Simulation summary

compound  space group  case  method  remark  result
Co₃Si  P6₃/mmc  +2% [0001] uniaxial strain  PBEsol+DMFT  -  largest lasting moment of a d shell in the paramagnet 0.288 μB; largest instantaneous moment of a d shell 1.441 μB; mass enhancement of the quasiparticles 1.572
Pt₄CoAl₅  P4/mmm  +3% [001]/[100] shear strain  PBEsol+DMFT  -  largest lasting moment of a d shell in the paramagnet 0.392 μB; largest instantaneous moment of a d shell 1.350 μB; mass enhancement of the quasiparticles 1.303
Y5Mo2O12  C2/m  -1.5% uniaxial strain along [100]  PBEsol+DMFT  -  largest lasting moment of a d shell in the paramagnet 0.333 μB; largest instantaneous moment of a d shell 1.571 μB
VHfS4  I-4  -  PBEsol+DMFT  -  largest lasting moment of a d shell in the paramagnet 1.055 μB; largest instantaneous moment of a d shell 1.891 μB; mass enhancement of the quasiparticles 1.958
V4N  Pm-3m  -1% biaxial strain in the (110) plane  PBEsol+DMFT  -  largest lasting moment of a d shell in the paramagnet 0.423 μB; largest instantaneous moment of a d shell 2.018 μB; mass enhancement of the quasiparticles 1.407
Mn2RuAuSb2  P-4m2  +2% uniaxial strain along [110]  PBEsol+DMFT  -  largest lasting moment of a d shell in the paramagnet 3.777 μB; largest instantaneous moment of a d shell 3.891 μB
La2Mn2O5  Pbam  -  PBEsol+DMFT  -  largest lasting moment of a d shell in the paramagnet 4.612 μB; largest instantaneous moment of a d shell 4.656 μB
Cr4SiN3  P63/mmc  -  PBEsol+DMFT  not the ground state  largest lasting moment of a d shell in the paramagnet 2.753 μB; largest instantaneous moment of a d shell 3.020 μB
K₂TaRuO₆  Fm3̄m  -  PBEsol+DMFT  not the ground state  largest lasting moment of a d shell in the paramagnet 2.232 μB; largest instantaneous moment of a d shell 2.580 μB
TiAgGa  P6₃/mmc  (0001) biaxial strain, ε = +1%  PBEsol+DMFT  -  largest lasting moment of a d shell in the paramagnet 0.419 μB; largest instantaneous moment of a d shell 1.716 μB; mass enhancement of the quasiparticles 1.344
MoVTe4  P-3m1  +1% biaxial strain in the (0001) plane  PBEsol+DMFT  -  largest lasting moment of a d shell in the paramagnet 0.814 μB; largest instantaneous moment of a d shell 2.022 μB; mass enhancement of the quasiparticles 1.782
CrFe₄Rh  F4̄3m  +2.25% (001) biaxial strain, out-of-plane dimension fixed  PBEsol+DMFT  -  largest lasting moment of a d shell in the paramagnet 2.388 μB; largest instantaneous moment of a d shell 3.118 μB; mass enhancement of the quasiparticles 3.513
Mn6ZnSn  P-6m2  on the lattice of Mn6ZnGe  PBEsol+DMFT  -  largest lasting moment of a d shell in the paramagnet 1.336 μB; largest instantaneous moment of a d shell 2.318 μB; mass enhancement of the quasiparticles 3.107
CrPt₃S₈  C2/m  -  PBEsol+DMFT  -  largest lasting moment of a d shell in the paramagnet 3.018 μB; largest instantaneous moment of a d shell 3.264 μB
La₂FeRu₂Ni  C2/m  -  PBEsol+DMFT  -  largest lasting moment of a d shell in the paramagnet 2.338 μB; largest instantaneous moment of a d shell 2.655 μB
VReSe₄  Cm  P = 4 GPa  PBEsol+DMFT  -  largest lasting moment of a d shell in the paramagnet 0.128 μB; largest instantaneous moment of a d shell 1.778 μB; mass enhancement of the quasiparticles 1.085